Calculated properties

According to rev-vdW-DF2//r2SCAN+rVV10, the reaction [C2F3O2]* + Ru(tmm)(CO)3 → [C2F3O2]Ru(tmm)(CO)2* + CO (Ru(tmm)(CO)3 = tricarbonyl(trimethylenemethane)ruthenium) at a full inhibitor layer of CF3COOH (bound by CF3COOH + NH2* → C2O2F3* + NH3; 3.4 per nm²) on a-Si3N4 surface bearing 4.3 NH2 groups and 4.3 NH groups per nm² (1.16 nm² surface unit cell) (remark: not checked against measurements; its edge-sharing tetrahedra may be unusually reactive; one patch of a glass that a learned potential made; the slab has a lower form) has a reaction energy (from the separated reactants to the adsorbed products) of 1.25 eV and a reaction energy (from the separated reactants to the separated products) of 1.39 eV. At the optB88-vdW//rev-vdW-DF2 level, the reaction CoH(PF3)4* → CoH(PF3)3* + PF3* on Si-terminated CoSi2(111) (remark: this method puts whole depositions too far uphill) shows a reaction energy (each species adsorbed separately) of -1.24 eV. At the r2SCAN+rVV10//rev-vdW-DF2 level, the reaction CH3C(C)C(CH)CH3* → CH3C(C)C(C)CH3* + H* on Ru(10-11) (remark: not checked against measurements) shows a reaction energy (each species adsorbed separately) of -0.61 eV. According to RPBE//rev-vdW-DF2, the reaction Si2H6* + Br* → SiH3SiH2* + HBr* on Si/Ti-terminated C54-TiSi2(131) (axes a < b < c) (remark: not checked against measurements; an adsorbate has partly split) has a reaction energy (each species adsorbed separately) of 1.56 eV. According to optB88-vdW//r2SCAN+rVV10, the reaction Hf(NEtMe)4 → C12H31HfN4* + H* (by C-H scission; Hf(NEtMe)4 = tetrakis(ethylmethylamido)hafnium) at a full inhibitor layer of butanethiol (bound by BuSH → C4H9* + S* + ½ H2; 2.7 per nm²), less one molecule per cell, on W(110) (clean surface) (1.48 nm² surface unit cell) (remark: not checked against measurements; a product has no bond to the surface, and might desorb) has a reaction energy (from the separated reactants to the adsorbed products) of -1.05 eV. According to RPBE//rev-vdW-DF2, the reaction Si(CH3)(N(C(CH3)(NCH(CH3)2))(CH(CH3)2))* → iPr-amd* + SiCH3* on Cu(111) (iPr-amd: N,N'-diisopropylacetamidinate) (remark: not checked against measurements) has a reaction energy (each species adsorbed separately) of 0.17 eV. At the RPBE//rev-vdW-DF2 level, the reaction AlH2(Me-amd)* → AlH(Me-amd)* + H* on Al/Ir-terminated IrAl(110) (Me-amd: N,N'-dimethylacetamidinate) (remark: this method puts whole depositions too far uphill; a bond is so stretched that an adsorbate may be little more than its pieces) shows a reaction energy (each species adsorbed separately) of -0.16 eV. At the r2SCAN+rVV10//rev-vdW-DF2 level, splitting of chemisorbed Al(CH3)Cl into adsorbed Al(CH3) and a chlorine adatom on Al-terminated Al3Ti(110) (remark: this method puts whole depositions too far uphill) shows a reaction energy (each species adsorbed separately) of 0.26 eV. At the RPBE//rev-vdW-DF2 level, splitting of BHN(CH3)2* into co-products N(CH3)2* and BH* on the (111) face of molybdenum (remark: not checked against measurements) shows a reaction energy (each species adsorbed separately) of 0.13 eV. According to optB88-vdW//rev-vdW-DF2, SiCl2(ads) → SiCl(ads) + Cl(ads) on the Rh(111) surface (remark: not checked against measurements) has a reaction energy (each species adsorbed separately) of -0.52 eV. At the rev-vdW-DF2//r2SCAN+rVV10 level, the reaction [C4H12NSi]* + Ru(chd)(CO)3 → [C4H12NSi]Ru(chd)(CO)2* + CO (Ru(chd)(CO)3 = tricarbonyl(1,3-cyclohexadiene)ruthenium) at a full inhibitor layer of bis(dimethylamino)dimethylsilane (bound by SiMe2(NMe2)2 + H* → SiC4H12N* + C2H7N; 2.1 per nm²) on OH-terminated amorphous SiO2 (4.1 OH nm⁻²) (1.45 nm² surface unit cell) (remark: not checked against measurements; one patch of a glass that a learned potential made; the separated products may be too high; the slab has a lower form) shows a reaction energy (from the separated reactants to the separated products) of 0.78 eV. At the RPBE//rev-vdW-DF2 level, Co(CO)2* dissociation into Co(CO)* and CO* on the Al/Co-terminated CoAl(110) surface (remark: this method puts whole depositions too far uphill) shows a reaction energy (each species adsorbed separately) of -0.08 eV. According to optB88-vdW//rev-vdW-DF2, CH3C(C)CH* dissociation into CH3CC* and CH* on the Al/Ni-terminated NiAl(110) surface (remark: not checked against measurements) has a reaction energy (each species adsorbed separately) of 0.16 eV. According to RPBE//rev-vdW-DF2, the reaction HCHO* → CH2* + O* on Ir(111) (remark: not checked against measurements) has a reaction energy (each species adsorbed separately) of -0.14 eV. According to r2SCAN+rVV10//rev-vdW-DF2, the reaction CH2C* → CH2* + C* on Hf/N-terminated HfN(100) (remark: not checked against measurements; the program warned about an electronic state) has a reaction energy (each species adsorbed separately) of 0.47 eV. At the r2SCAN+rVV10 level, the reaction N-H* + PH2(tBu) → N-PH2* + isobutane (PH2(tBu) = (tert-butyl)phosphine) on NH2/OH/NH-terminated amorphous Si2N2O (1.7, 3.4 and 3.4 groups/nm², respectively) (1.18 nm² surface unit cell) (remark: not checked against measurements; its edge-sharing tetrahedra may be unusually reactive; one patch of a glass that a learned potential made; the slab has a lower form) shows a reaction energy (from the separated reactants to the adsorbed products) of -0.40 eV, a reaction energy (from the separated reactants to the separated products) of -0.14 eV, a reaction energy (from the separated reactants to the separated products, with the surface annealed) of -0.27 eV and a desorption energy of the gaseous product of 0.27 eV. At the rev-vdW-DF2//r2SCAN+rVV10 level, the etch step (*C)SiH3 + H(g) → *C• + SiH4(g) (H• breaking the last Si-C back bond, from the Si side; once the site has reacted with 2 H2) on 4H-SiC(0001), with one H on each top Si atom (0.98 nm² cell) (remark: not checked against measurements; may include the relief of strain in an etched pit; on the hexagonally stacked one of this polytype's two terraces; other bonds change too) shows a reaction energy (from the separated reactants to the separated products) of -2.10 eV, a reaction energy (from the separated reactants to the adsorbed products, before desorption) of -2.38 eV and a desorption energy of the gaseous product of 0.28 eV. According to optB88-vdW//rev-vdW-DF2, the reaction Al(CH3)2Cl* + CuCl* → Al(CH3)2Cl2* + Cu* on the Al-terminated θ-CuAl2(001) surface (remark: this method puts whole depositions too far uphill; the surface itself rearranges) has a reaction energy (each species adsorbed separately) of -0.05 eV. According to ωB97M-V//r2SCAN+rVV10, the reaction GeH4 → GeH3* + H* on Si0.5Ge0.5(100)-(2×1), with one Cl on each dimer atom (1.22 nm² cell) (remark: not checked against measurements; one random arrangement of the alloy) has a reaction energy (from the separated reactants to the adsorbed products) of 0.22 eV. At the optB88-vdW//r2SCAN+rVV10 level, the reaction MoCl5 → MoCl4* + Cl* on bare Ta(110) (1.23 nm² cell) (remark: not checked against measurements; the path is probably at a poor site) shows a reaction energy (from the separated reactants to the adsorbed products) of -7.52 eV. At the RPBE//rev-vdW-DF2 level, the reaction of adsorbed RuO3(OH) with adsorbed H to form adsorbed RuO3 and adsorbed H2O on the Al-terminated (100) facet of RuAl (remark: this method puts whole depositions too far uphill) shows a reaction energy (each species adsorbed separately) of 1.03 eV. According to r2SCAN+rVV10//rev-vdW-DF2, CH3CH(CH2)CH3 transfer from adsorbed Al(CH3CH(CH2)CH3)2F to the Al-terminated Al3Ta(110) surface to leave adsorbed Al(CH3CH(CH2)CH3)F (remark: this method puts whole depositions too far uphill) has a reaction energy (each species adsorbed separately) of 0.37 eV. According to RPBE//rev-vdW-DF2, the elementary step C2H2* → CHC* + H* on the Si-terminated (011) surface of PtSi (axes b < a < c) (remark: not checked against measurements) has a reaction energy (each species adsorbed separately) of 0.55 eV. At the r2SCAN+rVV10 level, the reaction La-O + HF → La-F + H-O of one molecule with one La-O bond in glassy LaAlO3 (mean value for 3 representative bonds) (remark: this method missed its lab check on reaction energies; a learned potential made the glass; the search is unsure in glasses with a metal; many such bonds gave no path) shows a reaction energy (from the free gas and the empty glass, negative if favourable) of -1.02 eV. At the RPBE//r2SCAN+rVV10 level, the reaction CH2* → CH* + H* (decomposition of an adsorbed fragment; the group's H moves to a surface Si atom that is two bonds from its site) bridging the two atoms of one dimer (Si and Si) on otherwise adsorbate-free Si(001)-(2×1) (surface cell area 2.36 nm²) (remark: not checked against measurements) shows a reaction energy of 0.67 eV. At the RPBE//rev-vdW-DF2 level, the reaction N2* → 2 N* on Si-terminated tetragonal MoSi2(112) precovered with 16.9 Si per nm² (1.24 nm² cell) (remark: not checked against measurements; the surface itself rearranges; the layer rearranges into a lower form than its reference; the layer has a lower arrangement that the search missed) shows a reaction energy (each species adsorbed separately) of -0.73 eV. At the r2SCAN+rVV10//rev-vdW-DF2 level, scission of CH2NH* into CH2N* and H* on the (100) face of the δ phase of Ni2Si terminated by Ni (axes b < a < c) (remark: not checked against measurements) shows a reaction energy (each species adsorbed separately) of 0.33 eV. At the rev-vdW-DF2//r2SCAN+rVV10 level, the reaction MoCl4* + H2 → MoHCl3* + HCl on wurtzite CoO(0001) with 5.7 bridging OH per nm² (a model of cobalt's native oxide), carrying the product of MoCl5 → MoCl4* + Cl* (1.40 nm² surface unit cell) (remark: not checked against measurements; other bonds change too; the precursor's own reaction is doubtful; this method nearly closes the oxide's gap) shows a reaction energy (from the separated reactants to the adsorbed products) of 0.50 eV, a reaction energy (from the separated reactants to the separated products) of 1.34 eV and a desorption energy of the gaseous product of 0.84 eV. According to rev-vdW-DF2, the reaction Ti(NH2)I4* → Ti(NH)I4* + H* on N/Ti-terminated TiN(100) (remark: this method puts whole depositions too far uphill) has a reaction energy (each species adsorbed separately) of 0.75 eV. At the HSE06-D3(BJ)//r2SCAN+rVV10 level, the reaction O-SiMe3* + H2O → O-H* + SiMe3(OH) (inhibitor's displacement; following O-H* + SiMe3(NMe2) → O-SiMe3* + HNMe2; the grafted Si is bonded to one O of the surface) on hydroxylated α-Al2O3(0001), with 15.3 bridging OH per nm² (1.37 nm² cell) (remark: not checked against measurements; other bonds change too) shows a reaction energy (from the separated reactants to the separated products) of 0.27 eV, a reaction energy (from the separated reactants to the adsorbed products, before desorption) of -0.68 eV and a desorption energy of the gaseous product of 0.95 eV. At the rev-vdW-DF2 level, the SiF3I* → SiF3* + I* step on ruthenium/silicon-terminated CsCl-type RuSi(110) (remark: not checked against measurements) shows a reaction energy (each species adsorbed separately) of -1.49 eV. According to rev-vdW-DF2 on r2SCAN+rVV10 geometries, the reaction Ta-O + H2 → Ta-H + H-O of one molecule with one Ta-O bond in glassy Ta2O5 (breaking one 1.98 Å bond picked so that both TS and product lie low in energy, where the target Ta has 5 bonds to O and the outgoing O has 2 to Ta meeting at 105°) (remark: the same calculation in r2SCAN+rVV10 missed its lab check on reaction energies; a learned potential made the glass; other bonds change too; the search is unsure in glasses with a metal; reducing the cations instead may be far more favourable; the attacked bond doesn't fully break) has a reaction energy (from the free gas and the empty glass, negative if favourable) of 0.24 eV.